Calculated properties

Ca1 O6 Ti1 Y2 (No. 146) was studied in DFT-r2SCAN, where its calculated minimum direct energy gap equals 4.077 eV.